## RuPb2 (#136), (100) surface plane, 10.1 Å thin film
r²SCAN+SOC results
D(E) averaged from about 0.2 eV below to about 0.2 eV above EF: 0.637 states/eV per atom

## Ge5SiN8 (Pm), Ga substituting for Ge (site 1 of 5), 1 in 10
DFT (LDA) results
remark: doubtful
net μ_spin per cell: 0.267 μ_B
maximum site-projected spin moment: 0.161 μ_B

## NiIn2 (#140)
DFT-PBEsol results
frequency of the lowest Γ-point optical mode (negative values denote imaginary frequencies): 88.90 cm^-1

## rock-salt CaTe (#225)
PET-MAD-S 1.6 (machine-learned potential) results
incompressibility: 40 GPa
experiment: bulk modulus = 42 GPa (NaCl type, mean cation polyhedral modulus, equals crystal's by symmetry)

## Ta3CN2 (#38), (010) surface plane, 9.2 Å thin film
MACE-MPA-0 (machine-learned potential) results
specific surface energy: 2.33 J/m2

## SrZrO3 (Pnma), (001) surface, 8.6 Å film
DFT-PBEsol results
calculated smallest valence-to-conduction band gap at the same k-point: 3.549 eV

## SiO2 (#20), (110) surface plane, 13.2 Å thin film
PET-OMat-S (machine-learned potential) results
specific surface energy: 1.76 J/m2
experiment: SiO2 (amorphous, fused silica): mean surface energy = 0.3 J/m² (approximate, solid-vapour)

## BaCaZr2O6 (#121)
rSCAN results
remark: doubtful: it includes the strain energy of another functional's geometry
formation energy referenced to the I4/mcm phases of BaZrO3 and CaZrO3: 14.95 meV/atom

## hcp Au, (0001) surface plane, 21.9 Å thin film
DFT-PBEsol results
D(E) averaged from about 0.2 eV below to about 0.2 eV above EF: 0.312 states/eV per atom

## GeSiO4 (#65), Ta_Ge, 1/4 substitution
DFT-r2SCAN results
unit cell dimension a: 6.074 Å
cell parameter along the b axis: 6.205 Å
c: 2.836 Å
mean dopant–neighbour distance over the 6 closest atoms: 1.994 Å
relative change in volume per atom: 4.181 %

## KSbSe2 (P2/c), (001) surface, 18.8 Å film
DFT (LDA) results
E_vac − E_VBM: 5.08 eV

## Sc5InN6 (#12), (100) surface plane, 9.6 Å thin film
DFT-PBE results
specific surface energy: 2.51 J/m2